CO2 (carbon dioxide) (space group P4_2/mnm, tetragonal) by MGGAC (remark: doubtful) → harmonic mean of the directional hole effective masses 3.135 mₑ
OsRb4O4 (space group C2/m, monoclinic) by mBEEF (remark: doubtful) → harmonic mean of the directional hole effective masses 6.448 mₑ
CsHI2 (space group I4/mcm, tetragonal), uniaxially strained by -1% along [100] by r2SCAN → harmonic mean of the directional hole effective masses 1.135 mₑ, elastic strain energy 0.141 meV atom⁻¹, axial stress under uniaxial loading (tensile positive) -0.106 GPa
scheelite-type yttrium vanadate (space group I4_1/a, tetragonal), uniaxially strained by -4.5% along [001] by TM (remark: doubtful) → harmonic mean of the directional hole effective masses 2.185 mₑ
Al4SrBaTe4Se4 (space group C222, orthorhombic) by LDA → harmonic mean of the directional hole effective masses 0.595 mₑ
Zn3Be2SSe4 (space group R3m, rhombohedral) by r2SCAN → harmonic mean of the directional hole effective masses 0.389 mₑ
RbNa2AgO2 (space group I4/mmm) by MS0 (remark: doubtful) → harmonic mean of the directional hole effective masses 1.992 mₑ
NbPb2ScO6 (space group P4/mmm, tetragonal) by r2SCAN (remark: doubtful) → harmonic mean of the directional hole effective masses 0.499 mₑ
SrCaS2O8 (space group R-3), -1.6% uniaxial strain along [0001] by PBEsol → harmonic mean of the directional hole effective masses 2.918 mₑ, elastic strain energy 0.641 meV atom⁻¹, axial stress under uniaxial loading (tensile positive) -0.744 GPa
Ca2P2O7 (dicalcium diphosphate) (space group C2/m, monoclinic) by r2SCAN+D3(BJ)-ATM → harmonic mean of the directional hole effective masses 2.537 mₑ
Ca3Sc2O6 (space group I4/mmm), on the lattice of Ca3Al2O6 by PBEsol → harmonic mean of the directional hole effective masses 1.072 mₑ
CTe2 (carbon ditelluride) (space group P4_2/mnm, tetragonal) by TASK (remark: doubtful) → harmonic mean of the directional hole effective masses 1.181 mₑ